{"compound": "diamond cubic Si", "space_group": "Fd-3m, no. 227", "system": "substitutional zinc dopant adjacent to a substitutional germanium dopant, charge -1, spin 1/2, about Cs symmetry, nucleus: Si with 4 Si at 2.35 to 2.36 Å, 5.97 Å from the atom with the most spin", "method": "r2SCAN on HSE06 geometries", "remark": "sensitive to the k-mesh; the isotropic part lacks core polarization", "isotropic ²⁹Si hyperfine coupling a [MHz]": -12.6, "axial ²⁹Si hyperfine coupling b (A∥ = a + 2b) [MHz]": -3.60}